Q: What does DFT (PBEsol) give for the (11-20) surface of trigonal MnHgSeTe (P3m1, #156) (thickness t = 8.8 Å) (remark: not the ground state)?
A: The surface energy is 0.3 J/m².

Task: estimate the PET-OMat-S (machine-learned potential) result for neutral Ga on the Li site (GaLi) in B32 LiGa (lithium-rich, 32 atoms/cell).
Answer: formation energy 2.0 eV

Q: What does hybrid DFT (HSE06) give for neutral Se on the S site (SeS) in a sheet of MoSSe (supercell of 36 atoms)?
A: The calculated widest gap near the Fermi level is 2.119 eV and the calculated gap between filled and empty levels is 2.119 eV.

Experiment gives CdS (phase not stated) an ionisation energy of 6.7 eV (single crystal, (110) face, 1x1 surface).
Task: estimate the DFT-LDA result for the (110) surface of zinc-blende cadmium(II) sulfide (thickness t = 10.5 Å).
Answer: ionization energy 6.2 eV